{"formula": "CO2-III", "sg": "Cmce", "xc": "r2SCAN+D3(BJ)", "hole mass (harmonic mean over directions) [m_e]": 2.819}
{"formula": "C1 Si8 Sn1", "sg": "R3m", "xc": "MGGAC", "density of states within about 0.2 eV of the Fermi level [states/eV per atom]": 0.093}
{"formula": "Br1 H4 P1", "sg": "P4/nmm", "xc": "LDA", "hole mass (harmonic mean over directions) [m_e]": 2.117}
{"formula": "Al3 As7 Ga1 In1 Y2", "sg": "Cm", "xc": "r2SCAN", "hole mass (harmonic mean over directions) [m_e]": 0.834}